Relaxed structures from a DFT study of the reaction C=C + NH3 → C(NH2)-CH of one molecule with one C=C bond in hydrogenated amorphous carbon (a-C:H) with 36% H (modelled as C96H54)

They can include metastable forms, forms that only their symmetry keeps from distorting, and reference structures, such as a clean host or a free molecule. Many lattices were held, and may come from another functional. Learned potentials proposed many of the starting structures, and made any amorphous part.

A cell of the film with the gas or its products, at a minimum along the reaction's path (96 C, 57 H and 1 N atoms), relaxed in r2SCAN+rVV10:
154
Lattice="10.7473 0.3536 -0.4012 0.3643 10.5451 0.0131 -0.4098 0.0125 10.3852" pbc="T T T"
C 9.96 5.833 -0.105
H 1.169 2.869 -0.027
C 3.365 7.923 0.135
C 6.378 5.508 0.24
C 7.694 5.83 0.217
C 0.408 8.008 0.164
C 9.776 10.357 0.17
H 3.486 2.233 0.299
H 5.797 2.458 0.317
H 1.185 4.988 0.435
C 8.067 8.346 0.353
H 10.555 1.606 0.61
H 3.791 3.942 0.604
H 2.595 6.039 0.725
C 10.284 8.083 0.723
C 6.65 8.765 0.75
C 5.44 6.599 0.859
C 9.729 1.03 1.046
H 8.853 1.695 1.025
C 8.261 6.951 1.009
C 9.254 9.13 0.977
C 9.777 6.731 1.097
H 3.232 8.265 1.169
H 6.67 9.745 1.246
H 4.623 6.11 1.4
C 6.183 7.639 1.749
H 4.206 1.311 2.193
C 7.503 7.123 2.267
C 10.315 6.261 2.431
C 8.885 9.326 2.427
C 10.02 0.77 2.547
H 1.639 1.83 2.592
H 3.54 3.671 2.694
H 0.437 5.256 2.767
H 4.872 9.098 2.768
H 7.411 6.201 2.852
H 9.849 1.737 3.04
C 5.526 8.248 2.999
H 5.844 2.802 3.132
C 1.779 0.923 3.192
H 10.547 3.897 3.181
C 8.038 8.238 3.151
C 9.361 10.347 3.159
C 0.732 0.09 3.33
C 4.385 1.218 3.272
H 4.464 5.782 3.316
H 5.113 0.411 3.402
H 7.997 3.794 3.471
H 7.848 1.964 3.594
H 4.913 7.533 3.559
C 3.953 3.652 3.711
C 9.982 6.725 3.696
C 5.003 2.526 3.781
C 6.732 8.668 3.822
H 1.239 9.729 3.937
C 3.061 0.883 4.014
C 4.659 4.942 3.969
H 1.865 3.328 4.097
C 10.047 3.983 4.134
C 8.998 7.654 4.142
C 8.701 3.929 4.283
C 8.663 10.667 4.449
C 7.711 1.327 4.451
H 3.497 10.423 4.474
C 2.783 3.318 4.696
C 5.567 5.01 4.943
C 10.718 6.194 4.86
C 6.791 9.191 5.047
H 6.158 5.915 5.096
C 2.938 1.883 5.224
C 5.457 2.451 5.247
H 2.264 5.28 5.224
C 10.64 4.669 5.346
H 0.813 1.477 5.354
C 6.757 1.637 5.532
C 9.098 8.349 5.456
C 8.178 9.623 5.522
H 0.295 8.904 5.65
C 8.342 4.197 5.657
H 5.907 9.397 5.651
H 6.366 0.671 5.795
C 2.477 4.366 5.786
C 5.734 3.861 5.883
C 10.576 8.521 5.914
C 1.682 1.511 6.018
C 4.269 1.824 6.064
H 8.733 6.392 6.223
C 0.362 6.748 6.176
H 4.458 0.758 6.263
C 9.462 4.602 6.323
H 10.06 10.817 6.283
H 7.468 7.472 6.45
H 1.796 0.504 6.457
C 7.162 3.775 6.502
C 1.2 3.973 6.54
N 8.486 7.371 6.509
H 3.655 5.854 6.7
C 7.371 2.266 6.879
C 3.45 4.811 6.929
C 1.491 2.518 7.108
C 4.749 4.029 7.135
H 5.259 6.633 7.103
C 8.193 10.127 7.059
C 9.17 0.345 7.23
C 8.864 1.846 7.314
H 7.333 5.704 7.26
C 4.228 2.583 7.425
C 0.792 6.313 7.438
H 8.806 7.496 7.484
C 9.828 2.735 7.644
H 8.292 9.21 7.633
C 7.139 4.72 7.671
C 6.69 0.242 7.824
C 9.617 4.254 7.795
C 1.159 4.932 7.759
C 0.05 8.472 7.818
C 6.46 1.571 7.929
C 2.797 2.47 7.964
C 5.343 6.298 8.146
C 10.392 9.922 8.13
C 5.682 4.796 8.194
C 0.529 2.123 8.278
C 2.598 4.841 8.28
H 2.756 1.451 8.386
C 0.587 7.256 8.387
H 6.432 10.113 8.408
H 0.732 1.08 8.547
H 6.21 6.83 8.55
C 5.127 2.025 8.571
C 8.3 4.423 8.625
H 4.687 1.076 8.91
C 0.208 4.418 8.865
H 8.132 3.416 9.031
C 4.166 6.657 8.971
H 5.793 8.679 9.02
C 2.51 3.455 9.055
C 2.996 6.022 9.095
C 0.985 3.168 9.324
H 7.806 8.324 9.649
C 5.718 4.3 9.662
C 10.572 9.838 9.664
H 6.692 3.842 9.77
C 8.396 5.332 9.807
C 0.713 6.904 9.817
H 2.64 8.744 9.846
C 4.925 2.997 9.852
H 4.652 9.665 9.919
H 8.569 10.688 9.873
C 5.263 8.756 9.971
C 0.11 5.417 10.051
C 3.441 3.175 10.219
C 2.184 6.679 10.205
C 4.374 7.545 10.151
H 0.711 10.093 10.323

A cell of the film with the gas or its products, at a minimum along the reaction's path (96 C, 57 H and 1 N atoms), relaxed in r2SCAN+rVV10:
154
Lattice="10.7473 0.3536 -0.4012 0.3643 10.5451 0.0131 -0.4098 0.0125 10.3852" pbc="T T T"
C 9.965 5.808 -0.077
H 1.161 2.856 -0.014
C 9.757 10.349 0.113
C 3.364 7.899 0.178
C 0.406 8.007 0.156
H 3.484 2.185 0.292
H 5.8 2.396 0.316
C 6.38 5.475 0.277
C 7.697 5.796 0.261
H 1.193 4.984 0.435
C 8.053 8.333 0.359
H 10.488 1.639 0.483
H 3.806 3.886 0.625
C 10.282 8.09 0.715
H 2.571 6.024 0.76
C 6.644 8.749 0.781
C 9.678 1.059 0.944
H 8.786 1.701 0.905
C 5.447 6.576 0.901
C 8.262 6.942 1.029
C 9.244 9.134 0.951
C 9.779 6.738 1.105
H 3.232 8.237 1.213
H 6.67 9.728 1.279
H 4.633 6.085 1.445
C 6.194 7.621 1.789
H 4.186 1.343 2.182
C 7.528 7.126 2.297
C 9.976 0.851 2.449
C 10.322 6.304 2.447
C 8.881 9.372 2.388
H 1.624 1.912 2.568
H 3.514 3.723 2.713
H 0.362 5.201 2.779
H 4.885 9.074 2.814
H 9.795 1.827 2.916
H 7.45 6.215 2.902
C 5.549 8.233 3.047
H 5.808 2.839 3.128
C 8.059 8.274 3.14
C 9.323 10.438 3.076
C 1.741 0.997 3.161
H 10.566 3.887 3.215
C 0.683 0.171 3.262
C 4.352 1.25 3.262
H 5.075 0.438 3.401
H 4.433 5.821 3.373
H 7.715 2.037 3.508
H 8.019 3.815 3.47
H 4.955 7.519 3.625
C 3.929 3.685 3.728
C 10.033 6.741 3.704
C 4.973 2.556 3.78
C 6.766 8.68 3.84
H 1.169 9.803 3.864
C 3.019 0.92 3.991
C 4.639 4.97 4.008
H 1.844 3.359 4.119
C 9.109 7.818 4.122
C 10.056 3.96 4.165
C 8.712 3.938 4.294
C 7.658 1.404 4.379
H 3.437 10.45 4.428
C 8.65 10.772 4.362
C 2.764 3.339 4.713
C 10.709 6.179 4.885
C 5.551 5.026 4.979
C 6.872 9.214 5.049
C 2.916 1.897 5.221
C 5.434 2.465 5.245
H 6.136 5.931 5.157
C 9.28 8.578 5.23
H 2.256 5.296 5.266
H 0.792 1.484 5.364
C 10.635 4.66 5.373
C 6.736 1.656 5.498
C 8.261 9.699 5.455
H 6.367 0.676 5.74
C 8.329 4.213 5.669
H 0.55 8.857 5.733
H 6.02 9.389 5.704
C 2.469 4.373 5.815
C 5.72 3.862 5.9
C 10.639 8.531 5.907
C 1.667 1.515 6.021
C 4.253 1.823 6.054
H 4.445 0.754 6.233
C 0.346 6.733 6.201
C 9.45 4.592 6.336
H 10.154 10.861 6.265
H 1.79 0.506 6.452
C 7.153 3.759 6.511
C 1.197 3.972 6.566
H 3.662 5.844 6.739
C 7.374 2.256 6.85
H 8.926 6.723 6.863
C 3.447 4.802 6.96
C 8.277 10.15 6.984
C 1.488 2.513 7.121
C 9.223 0.37 7.191
C 4.741 4.012 7.158
H 7.314 5.654 7.243
H 5.268 6.624 7.156
H 7.503 7.447 7.153
C 8.879 1.858 7.282
C 4.225 2.561 7.429
C 0.809 6.312 7.455
N 8.45 7.35 7.512
H 8.404 9.181 7.459
C 9.828 2.747 7.638
C 7.123 4.69 7.687
C 9.611 4.26 7.808
C 1.16 4.928 7.783
C 0.072 8.475 7.818
C 7.116 10.755 7.781
C 6.481 1.533 7.898
C 2.795 2.452 7.975
C 10.429 9.933 8.112
C 5.676 4.766 8.223
C 5.339 6.27 8.193
C 0.523 2.123 8.287
C 2.597 4.825 8.309
H 6.51 10.047 8.332
H 2.748 1.431 8.393
H 8.405 6.876 8.41
C 0.614 7.265 8.393
H 0.714 1.076 8.553
C 5.141 1.983 8.555
C 8.294 4.403 8.644
H 6.196 6.795 8.613
H 4.706 1.029 8.886
C 0.204 4.415 8.88
H 8.139 3.389 9.037
C 4.163 6.628 9.017
C 2.51 3.434 9.07
C 2.993 5.998 9.137
H 5.769 8.688 9.055
C 0.98 3.158 9.337
C 5.721 4.261 9.689
H 7.769 8.316 9.659
C 10.578 9.837 9.65
H 6.698 3.81 9.796
C 0.715 6.903 9.824
H 8.555 10.636 9.794
C 4.932 2.948 9.857
C 8.399 5.288 9.853
H 2.645 8.725 9.893
C 5.248 8.743 10.012
H 4.627 9.645 9.98
C 0.107 5.412 10.06
C 3.446 3.131 10.226
C 2.178 6.663 10.239
C 4.373 7.521 10.193
H 0.708 10.088 10.344

A cell of the film with the gas or its products, at a minimum along the reaction's path (96 C, 57 H and 1 N atoms), relaxed in r2SCAN+rVV10:
154
Lattice="10.7473 0.3536 -0.4012 0.3643 10.5451 0.0131 -0.4098 0.0125 10.3852" pbc="T T T"
C 9.971 5.823 -0.088
H 1.175 2.88 -0.019
C 3.371 7.945 0.11
C 6.382 5.529 0.221
C 7.699 5.842 0.212
C 0.413 8.008 0.17
C 9.788 10.359 0.214
H 3.502 2.258 0.315
H 5.809 2.494 0.323
H 1.211 4.993 0.427
C 8.076 8.362 0.366
H 3.799 3.972 0.606
H 10.595 1.581 0.693
H 2.612 6.062 0.719
C 10.292 8.083 0.73
C 6.652 8.782 0.744
C 5.437 6.617 0.839
C 8.256 6.962 1.012
C 9.265 9.122 1.011
C 9.759 1.008 1.115
H 8.893 1.687 1.102
C 9.772 6.739 1.105
H 3.239 8.298 1.139
H 6.664 9.762 1.24
H 4.621 6.123 1.375
C 6.169 7.657 1.734
H 4.207 1.303 2.207
C 7.476 7.128 2.257
C 10.335 6.345 2.455
C 8.913 9.274 2.481
C 10.046 0.717 2.613
H 1.652 1.772 2.603
H 3.555 3.655 2.697
H 4.846 9.111 2.74
H 0.486 5.374 2.779
H 7.349 6.189 2.81
C 5.499 8.264 2.982
H 9.875 1.675 3.123
H 5.859 2.789 3.142
C 1.801 0.879 3.221
H 10.586 3.909 3.176
C 8.007 8.224 3.167
C 9.386 10.288 3.22
C 4.399 1.207 3.283
H 4.47 5.775 3.32
C 0.759 0.043 3.386
H 5.132 0.403 3.404
H 8.046 3.756 3.45
H 4.88 7.545 3.531
H 7.902 1.938 3.628
C 3.967 3.641 3.714
C 9.982 6.685 3.715
C 5.016 2.515 3.79
C 6.697 8.687 3.821
C 3.084 0.865 4.037
C 4.671 4.933 3.97
H 1.277 9.701 4.019
H 1.878 3.31 4.1
C 10.085 3.939 4.135
C 8.802 7.489 4.238
C 8.74 3.896 4.272
C 7.728 1.296 4.476
H 3.535 10.412 4.51
C 8.659 10.627 4.492
H 8.124 6.688 4.57
C 2.795 3.307 4.701
C 5.577 5.004 4.946
C 10.711 6.158 4.877
C 6.752 9.204 5.05
H 6.15 5.915 5.122
C 2.953 1.875 5.238
H 2.265 5.27 5.224
C 5.469 2.444 5.256
H 0.826 1.471 5.371
C 10.655 4.637 5.354
C 6.765 1.626 5.546
C 8.356 4.169 5.648
C 9.005 8.283 5.587
H 0.195 8.876 5.634
H 5.86 9.401 5.645
C 8.141 9.605 5.563
H 6.367 0.667 5.816
C 2.485 4.359 5.788
C 5.746 3.855 5.884
C 10.514 8.491 5.92
C 1.697 1.505 6.033
C 4.282 1.823 6.078
C 0.327 6.73 6.186
H 4.47 0.759 6.286
C 9.473 4.554 6.312
H 10.034 10.813 6.298
H 1.812 0.5 6.476
C 7.175 3.767 6.502
C 1.213 3.965 6.548
N 8.471 7.368 6.601
H 3.661 5.855 6.693
H 7.46 7.49 6.65
C 7.375 2.266 6.893
C 3.459 4.812 6.926
C 1.504 2.515 7.121
C 4.76 4.035 7.133
H 5.266 6.648 7.083
C 8.168 10.134 7.085
C 9.149 0.342 7.248
H 7.396 5.701 7.21
C 8.863 1.846 7.336
C 4.238 2.591 7.435
C 0.797 6.314 7.438
H 8.854 7.527 7.532
H 8.259 9.206 7.641
C 9.833 2.733 7.654
C 7.155 4.739 7.652
C 9.622 4.261 7.791
C 1.168 4.935 7.761
C 0.029 8.466 7.819
C 6.678 0.254 7.851
C 6.462 1.583 7.947
C 2.808 2.476 7.976
C 5.351 6.314 8.125
C 10.37 9.912 8.137
C 5.697 4.814 8.178
C 0.537 2.124 8.289
C 2.607 4.847 8.279
H 2.771 1.458 8.403
C 0.591 7.26 8.384
H 6.412 10.134 8.435
H 6.218 6.849 8.522
H 0.74 1.082 8.563
C 5.133 2.044 8.585
C 8.306 4.438 8.617
H 4.693 1.098 8.933
C 0.213 4.424 8.865
H 8.135 3.433 9.028
C 4.172 6.67 8.951
H 5.825 8.67 9.011
C 2.517 3.465 9.062
C 3.005 6.033 9.085
C 0.992 3.175 9.329
C 5.726 4.322 9.648
H 7.829 8.348 9.666
C 10.57 9.838 9.678
H 6.698 3.863 9.758
C 8.405 5.336 9.811
C 0.716 6.91 9.815
H 2.646 8.758 9.811
C 4.933 3.024 9.854
H 4.677 9.678 9.878
H 8.575 10.708 9.932
C 5.28 8.766 9.951
C 0.12 5.42 10.056
C 4.38 7.563 10.128
C 3.45 3.199 10.226
C 2.193 6.696 10.194
H 0.713 10.093 10.321

A cell of the film after the reaction (96 C, 57 H and 1 N atoms), relaxed in r2SCAN+rVV10:
154
Lattice="10.7473 0.3536 -0.4012 0.3643 10.5451 0.0131 -0.4098 0.0125 10.3852" pbc="T T T"
C 9.97 5.816 -0.086
H 1.173 2.872 -0.015
C 3.37 7.936 0.117
C 6.381 5.517 0.232
C 7.698 5.832 0.22
C 0.411 8 0.168
C 9.787 10.351 0.211
H 3.497 2.245 0.32
H 5.804 2.476 0.331
H 1.21 4.989 0.428
C 8.075 8.354 0.367
H 3.795 3.959 0.611
H 10.594 1.575 0.689
H 2.603 6.057 0.727
C 10.291 8.077 0.729
C 6.652 8.774 0.746
C 5.437 6.608 0.847
C 8.256 6.955 1.015
C 9.265 9.116 1.01
C 9.758 1.002 1.112
H 8.892 1.679 1.099
C 9.773 6.733 1.106
H 3.237 8.289 1.146
H 6.663 9.754 1.241
H 4.621 6.116 1.386
C 6.171 7.651 1.739
H 4.212 1.299 2.21
C 7.479 7.124 2.261
C 10.339 6.338 2.453
C 8.916 9.27 2.48
C 10.047 0.714 2.611
H 1.655 1.772 2.604
H 3.559 3.651 2.703
H 4.845 9.102 2.741
H 0.487 5.363 2.777
H 7.352 6.187 2.816
C 5.502 8.258 2.986
H 9.874 1.673 3.117
H 5.862 2.785 3.148
C 1.803 0.877 3.221
H 10.579 3.898 3.186
C 8.011 8.223 3.168
C 9.389 10.284 3.22
C 4.402 1.202 3.287
H 4.46 5.776 3.338
C 0.761 0.042 3.383
H 5.134 0.397 3.409
H 8.033 3.758 3.463
H 4.886 7.539 3.537
H 7.905 1.929 3.632
C 3.97 3.636 3.721
C 9.991 6.683 3.713
C 5.018 2.511 3.796
C 6.701 8.687 3.821
C 3.086 0.86 4.038
C 4.669 4.93 3.982
H 1.279 9.698 4.013
H 1.881 3.304 4.104
C 10.075 3.945 4.143
C 8.81 7.488 4.238
C 8.731 3.898 4.28
C 7.733 1.29 4.482
H 3.536 10.406 4.508
C 8.662 10.619 4.495
H 8.113 6.697 4.554
C 2.797 3.3 4.706
C 10.724 6.158 4.874
C 5.572 5.003 4.961
C 6.76 9.188 5.054
C 2.955 1.868 5.241
H 2.268 5.263 5.231
H 6.129 5.922 5.155
C 5.471 2.438 5.262
H 0.828 1.462 5.372
C 10.656 4.634 5.36
C 6.767 1.619 5.551
C 9.016 8.282 5.582
H 0.235 8.881 5.631
C 8.145 9.59 5.564
C 8.353 4.166 5.66
H 5.876 9.354 5.669
H 6.37 0.658 5.818
C 2.487 4.35 5.795
C 5.744 3.849 5.893
C 10.541 8.498 5.911
C 1.697 1.497 6.035
C 4.283 1.814 6.082
C 0.347 6.732 6.182
H 4.471 0.749 6.287
C 9.475 4.55 6.324
H 10.03 10.803 6.3
H 8.695 6.443 6.362
H 1.812 0.492 6.477
C 7.17 3.764 6.512
C 1.214 3.956 6.553
N 8.426 7.399 6.6
H 3.665 5.845 6.703
C 7.375 2.258 6.899
C 3.458 4.803 6.934
C 1.503 2.505 7.125
C 4.758 4.024 7.144
H 5.276 6.642 7.098
C 8.167 10.114 7.09
H 7.335 5.719 7.242
C 9.148 0.328 7.251
C 8.862 1.835 7.341
C 4.237 2.58 7.441
C 0.806 6.309 7.437
H 8.848 7.553 7.519
H 8.242 9.188 7.647
C 9.832 2.72 7.662
C 7.147 4.735 7.665
C 9.622 4.248 7.802
C 1.168 4.927 7.764
C 0.046 8.464 7.814
C 6.676 0.242 7.852
C 6.462 1.571 7.952
C 2.807 2.465 7.981
C 5.348 6.302 8.137
C 10.374 9.903 8.135
C 5.69 4.802 8.192
C 0.537 2.114 8.294
C 2.606 4.837 8.286
H 2.769 1.447 8.407
C 0.598 7.256 8.382
H 6.406 10.121 8.429
H 6.217 6.84 8.522
H 0.742 1.072 8.569
C 5.132 2.031 8.591
C 8.303 4.43 8.625
H 4.692 1.084 8.936
C 0.213 4.415 8.869
H 8.128 3.424 9.03
C 4.171 6.657 8.962
H 5.823 8.654 9.012
C 2.516 3.454 9.066
C 3.003 6.022 9.095
C 0.992 3.165 9.334
C 5.724 4.308 9.661
H 7.826 8.337 9.666
C 10.569 9.83 9.676
H 6.696 3.849 9.77
C 8.404 5.325 9.819
C 0.715 6.903 9.814
H 2.647 8.75 9.817
C 4.93 3.009 9.863
H 4.676 9.666 9.88
H 8.575 10.7 9.93
C 5.279 8.754 9.953
C 0.118 5.414 10.057
C 4.379 7.553 10.136
C 3.447 3.186 10.232
C 2.19 6.688 10.2
H 0.712 10.083 10.319

A cell of the film with the gas or its products, at a minimum along the reaction's path (96 C, 57 H and 1 N atoms), relaxed in r2SCAN+rVV10:
154
Lattice="10.7473 0.3536 -0.4012 0.3643 10.5451 0.0131 -0.4098 0.0125 10.3852" pbc="T T T"
C 9.96 5.858 -0.109
C 3.356 7.971 0.1
C 9.766 10.399 0.122
C 6.374 5.557 0.205
C 7.691 5.871 0.197
C 0.409 8.045 0.153
H 3.507 2.262 0.267
H 5.816 2.508 0.274
C 8.062 8.389 0.318
H 1.196 5.015 0.421
H 10.537 1.66 0.518
H 3.806 3.972 0.581
H 2.599 6.089 0.713
C 10.282 8.132 0.71
C 6.646 8.81 0.719
C 5.436 6.647 0.829
H 8.828 1.766 0.895
C 9.245 9.18 0.941
C 9.702 1.102 0.962
C 8.252 6.999 0.986
C 9.765 6.781 1.08
H 3.224 8.329 1.128
H 6.67 9.789 1.217
H 4.62 6.154 1.369
C 6.179 7.686 1.721
H 4.195 1.372 2.158
C 7.5 7.175 2.244
H 1.704 1.845 2.391
C 10.282 6.337 2.43
C 8.869 9.402 2.38
C 9.96 0.891 2.472
H 3.517 3.749 2.67
H 4.861 9.137 2.739
H 0.33 5.242 2.768
H 7.404 6.257 2.836
H 9.744 1.861 2.939
C 5.523 8.293 2.971
C 1.755 1.02 3.113
H 5.815 2.873 3.094
C 8.024 8.308 3.11
C 9.312 10.458 3.083
C 4.359 1.284 3.24
H 10.578 3.9 3.181
C 0.66 0.264 3.327
H 4.48 5.838 3.272
H 2.77 8.348 3.266
H 5.082 0.474 3.384
H 8.026 3.849 3.428
H 7.75 2.072 3.518
H 4.93 7.57 3.536
C 4.979 2.594 3.748
C 3.933 3.723 3.686
C 9.975 6.759 3.692
H 1.428 7.567 3.775
C 6.725 8.731 3.785
C 4.652 5.007 3.944
C 3.025 0.961 3.968
H 1.846 3.392 4.07
C 10.063 3.975 4.129
C 9.042 7.827 4.109
N 2.337 7.917 4.081
H 1.128 10.008 4.074
C 8.718 3.965 4.253
H 2.894 7.097 4.322
C 7.663 1.435 4.382
H 3.436 10.497 4.418
C 8.628 10.789 4.367
C 2.763 3.384 4.672
C 5.559 5.077 4.921
C 10.664 6.199 4.865
C 6.805 9.263 4.997
H 6.156 5.976 5.083
C 2.918 1.947 5.189
C 5.437 2.518 5.214
H 2.223 5.334 5.226
C 9.186 8.569 5.236
H 0.797 1.528 5.338
C 10.633 4.678 5.34
C 8.191 9.712 5.439
C 6.733 1.708 5.487
C 8.334 4.249 5.627
H 5.939 9.447 5.63
H 6.356 0.734 5.737
H 0.454 8.86 5.746
C 2.46 4.416 5.774
C 5.722 3.924 5.855
C 10.539 8.532 5.913
C 1.674 1.559 5.992
C 4.255 1.883 6.024
H 4.445 0.816 6.212
C 0.269 6.751 6.193
C 9.455 4.612 6.299
H 10.087 10.849 6.27
H 1.803 0.548 6.418
C 7.155 3.836 6.471
C 1.193 4.008 6.532
H 3.64 5.906 6.687
C 7.363 2.315 6.842
C 3.439 4.86 6.91
C 8.198 10.142 6.985
C 1.489 2.555 7.091
C 4.744 4.085 7.108
H 5.25 6.704 7.073
C 9.165 0.367 7.201
H 7.38 5.794 7.199
C 8.855 1.88 7.281
C 4.225 2.632 7.394
C 0.755 6.333 7.435
C 10.725 8.824 7.417
H 8.283 9.162 7.468
C 9.82 2.767 7.619
C 7.145 4.809 7.627
C 6.694 0.261 7.76
C 9.609 4.296 7.773
C 1.15 4.964 7.751
C 6.462 1.593 7.88
C 2.797 2.51 7.941
C 5.333 6.363 8.112
C 10.365 9.938 8.114
C 5.685 4.866 8.156
C 0.524 2.156 8.259
C 2.591 4.882 8.265
H 6.43 10.128 8.332
H 2.762 1.489 8.361
C 0.55 7.276 8.382
H 0.726 1.111 8.524
C 5.133 2.062 8.529
H 6.2 6.901 8.504
C 8.293 4.48 8.592
H 4.688 1.117 8.873
C 0.202 4.448 8.854
C 4.157 6.704 8.944
C 2.509 3.491 9.036
H 8.104 3.471 8.983
H 5.78 8.735 8.992
C 2.991 6.064 9.077
C 0.982 3.197 9.308
C 5.719 4.354 9.619
H 7.801 8.353 9.617
C 10.569 9.874 9.642
H 6.693 3.9 9.726
C 4.935 3.042 9.81
C 8.396 5.367 9.794
C 0.705 6.935 9.808
H 2.632 8.782 9.799
H 8.563 10.703 9.809
C 5.254 8.807 9.945
H 4.644 9.716 9.903
C 0.11 5.445 10.046
C 4.367 7.595 10.122
C 3.452 3.21 10.189
C 2.18 6.722 10.186
H 0.761 2.906 10.343
H 0.706 10.132 10.298

A cell of the film with the gas or its products, at a minimum along the reaction's path (96 C, 57 H and 1 N atoms), relaxed in r2SCAN+rVV10:
154
Lattice="10.7473 0.3536 -0.4012 0.3643 10.5451 0.0131 -0.4098 0.0125 10.3852" pbc="T T T"
C 9.974 5.868 -0.09
H 1.188 2.908 -0.021
C 3.372 7.987 0.114
C 9.782 10.407 0.146
C 6.386 5.568 0.225
C 7.704 5.883 0.214
C 0.42 8.052 0.171
H 3.523 2.276 0.291
H 5.832 2.521 0.297
C 8.075 8.399 0.339
H 1.213 5.03 0.442
H 10.563 1.661 0.548
H 3.824 3.986 0.602
H 2.619 6.114 0.735
C 10.295 8.138 0.731
C 6.66 8.822 0.74
H 8.856 1.775 0.929
C 5.446 6.657 0.85
C 9.726 1.105 0.99
C 8.263 7.009 1.004
C 9.259 9.187 0.964
C 9.775 6.786 1.1
H 3.244 8.338 1.142
H 6.683 9.801 1.238
H 4.632 6.171 1.397
C 6.191 7.696 1.741
H 4.206 1.383 2.181
C 7.511 7.183 2.263
H 1.711 1.853 2.446
C 8.884 9.406 2.403
C 9.985 0.887 2.5
C 10.283 6.335 2.45
H 3.532 3.76 2.696
H 1.55 7.812 2.738
H 0.337 5.248 2.788
H 4.872 9.141 2.759
H 7.411 6.264 2.852
H 9.779 1.856 2.971
C 5.535 8.298 2.994
C 1.775 1.016 3.15
H 5.831 2.884 3.117
C 8.035 8.313 3.132
C 9.331 10.459 3.109
H 10.599 3.904 3.203
C 0.687 0.247 3.347
C 4.378 1.293 3.262
H 5.103 0.484 3.399
H 4.397 5.872 3.358
N 2.306 7.499 3.35
H 7.767 2.075 3.539
H 8.047 3.849 3.451
H 4.936 7.57 3.546
H 2.835 8.335 3.598
C 3.948 3.731 3.711
C 9.983 6.761 3.71
C 4.995 2.604 3.771
C 6.737 8.736 3.808
C 3.048 0.965 3.995
C 4.65 5.023 3.978
H 1.862 3.395 4.095
C 9.054 7.832 4.131
H 1.147 9.972 4.075
C 10.084 3.979 4.151
H 1.851 7.176 4.206
C 8.739 3.968 4.275
C 7.681 1.44 4.404
C 8.645 10.793 4.391
H 3.475 10.502 4.452
C 2.78 3.386 4.695
C 5.568 5.087 4.943
C 10.681 6.207 4.882
C 6.82 9.269 5.02
H 6.145 5.996 5.123
C 2.938 1.951 5.216
C 5.456 2.526 5.236
H 2.259 5.337 5.238
C 9.198 8.571 5.259
H 0.816 1.529 5.365
C 10.652 4.687 5.36
C 6.751 1.715 5.509
C 8.206 9.717 5.462
C 8.354 4.256 5.646
H 5.956 9.453 5.657
H 6.374 0.741 5.759
C 2.479 4.422 5.794
H 0.447 8.896 5.76
C 5.741 3.931 5.874
C 10.556 8.543 5.929
C 1.693 1.565 6.019
C 4.274 1.891 6.049
H 4.467 0.824 6.24
C 0.297 6.763 6.205
C 9.473 4.624 6.319
H 10.1 10.86 6.289
H 1.822 0.559 6.455
C 7.173 3.844 6.49
C 1.211 4.018 6.552
H 3.661 5.911 6.703
C 7.381 2.323 6.863
C 3.458 4.867 6.93
C 8.214 10.15 7.008
C 1.506 2.565 7.114
C 4.764 4.093 7.128
H 5.269 6.709 7.091
C 9.181 0.377 7.222
H 7.397 5.803 7.217
C 8.873 1.89 7.303
C 4.244 2.641 7.417
C 0.777 6.345 7.452
H 8.3 9.172 7.493
C 9.837 2.778 7.64
C 7.162 4.817 7.645
C 6.711 0.27 7.784
C 9.627 4.307 7.793
C 1.169 4.975 7.77
C -0.004 8.481 7.836
C 6.48 1.602 7.902
C 2.815 2.521 7.964
C 5.351 6.371 8.13
C 10.381 9.947 8.133
C 5.703 4.874 8.175
C 0.541 2.167 8.281
C 2.61 4.892 8.284
H 2.779 1.501 8.385
C 0.566 7.286 8.399
H 6.448 10.138 8.358
H 0.744 1.122 8.548
H 6.218 6.91 8.522
C 5.151 2.071 8.552
C 8.309 4.49 8.611
H 4.706 1.126 8.897
C 0.219 4.46 8.874
H 8.121 3.482 9.003
C 4.175 6.716 8.96
H 5.8 8.743 9.012
C 2.527 3.503 9.057
C 3.008 6.076 9.094
C 1 3.21 9.329
C 5.736 4.364 9.639
H 7.816 8.365 9.639
H 6.71 3.911 9.748
C 10.581 9.881 9.662
C 4.952 3.053 9.832
C 8.41 5.378 9.812
C 0.72 6.945 9.826
H 2.652 8.796 9.808
H 8.578 10.717 9.837
H 4.661 9.727 9.919
C 5.271 8.817 9.963
C 0.126 5.456 10.066
C 4.382 7.606 10.139
C 3.469 3.223 10.212
C 2.198 6.736 10.204
H 0.721 10.136 10.316
